Simulation summary

r²SCAN predicts that a Cs_i^× center in CsK2CoO2 [I4/mmm] (30-atom simulation cell) has a maximum spin magnetic moment on a single atom of 1.787 Bohr magnetons.
WC gives a Ni_Zn center in zinc-blende ZnO (1/27 substitution) a net spin magnetization integrated over the cell of 2.074 Bohr magnetons and a maximum spin magnetic moment on a single atom of 1.501 Bohr magnetons.
PBEsol gives Zr3O2 [R-3c] a lowest optical-branch frequency at the BZ center (negative for an imaginary mode) of 145.7 cm⁻¹.
PBEsol gives a Vac_N^× center (site 4 of 6) in TiNb2V3N6 [P1] (36-atom simulation cell) an average displacement of first-nearest-neighbor atoms away from the defect site of -0.050 Å and a largest displacement of a host atom of 0.252 Å.
PBEsol gives the (10-10) surface of SrNiCu2 [R-3m] (4.7 Å film) a density of states within about 0.2 eV of the Fermi energy of 0.532 states/eV per atom.
PET-OMat-S (machine-learned potential) predicts that Mn substituting for Ni (next to 8 Ni and 4 Pt) in FePt3Ni12 [Fmmm] (1 in 24) has a ΔE_sub of -0.5 eV.
SevenNet-0 (machine-learned potential) gives BaCaMg2Bi4 [Imma] a polycrystalline transverse sound velocity of 1.145 km/s and a Debye temperature from elastic constants of 118.9 K.
PBEsol gives Ti6AlSn [P-3m1] a formation energy of -0.3 eV per atom.
HSE06 gives RhSbO4 [I41md] a calculated lowest direct band-gap energy E_dir of 2.151 eV.
optPBE-vdW gives a (100)-oriented surface of Ga4P3Sb [I-42m] (film thickness 11.2 Å) an EA of 4.6 eV.
r²SCAN predicts that a (001)-oriented surface of AuSnSb [Pbca] (film thickness 19.7 Å) has a density of states within about 0.2 eV of the Fermi energy of 0.347 states/eV per atom.
PBEsol gives a (010)-oriented surface of La3PSe2 [C2/m] (film thickness 12.7 Å) a γ_surf of 1.3 J m⁻².
HSE06 gives a Cl_O center in SrLa2RuO6 [R-3] (1/24 substitution) a lattice parameter along the a axis of 6.171 Å, a lattice constant c of 13.91 Å, a mean nearest-neighbor distance d_NN of the dopant site of 2.306 Å and a relative variation of the volume per atom of 3.065 %.
vdW-DF-C09 gives an Ag_Na center in NaH3PNO3 [P63] (1/6 substitution) (remark: doubtful: it includes the strain energy of another functional's geometry) a ΔE_sub of 3.8 eV.
HSE06 predicts that a (010)-oriented surface of Rb2SrSn2Se4 [C2/m] (film thickness 8.4 Å) has a γ_surf of 0.2 J m⁻².
BEEF-vdW gives P substituting for O (site 2 of 5) in Li4MoO5 [P-1] (1 in 20) (remark: doubtful: differences from other cells or methods may come from unequal k-meshes, smearings or other settings) a maximum spin magnetic moment on a single atom of 0.333 Bohr magnetons.
r²SCAN predicts that a Fe_Cr center (site 2 of 4) in Ta3Cr8Ga [P3m1] (1/24 substitution) has a density of states within about 0.4 eV of the Fermi energy of 0.734 states/eV per atom.
r2SCAN0 gives Sn2BiSbSe6 [R3] (remark: doubtful: it includes the strain energy of another functional's geometry) a ΔE_mix vs. R-3 SnBiSe3 and R-3 SnSbSe3 of 0.724 meV atom⁻¹.
GAM gives V3W5 [P4/mmm] a density of states within about 0.2 eV of the Fermi energy of 0.605 states/eV per atom.
PBEsol gives Ir6Al2B [Fm-3m] a Voigt-Reuss-Hill Poisson ratio ν_VRH of 0.299, a polycrystalline longitudinal sound velocity of 5.329 km/s, a polycrystalline transverse sound velocity of 2.854 km/s and a Debye temperature from elastic constants of 399.3 K.
BLYP predicts that the (101) surface of RhAuIn4 [P4/mmm] (7.4 Å film) (remark: doubtful: it includes the strain energy of another functional's geometry) has a γ_surf of 0.4 J m⁻².
SOGGA predicts that a (100)-oriented surface of Y5PtSe4 [I4/mmm] (film thickness 8.0 Å) (remark: doubtful: it includes the strain energy of another functional's geometry) has a γ_surf of 1.2 J m⁻².
r²SCAN gives Be2Si2AsP3 [C2] a mean atomic volume of 17 Å³ per atom.
PBEsol gives a P_As center in Pd7InSb2As2 [C2/m] (1/8 substitution) a density of states within about 0.4 eV of the Fermi energy of 0.342 states/eV per atom.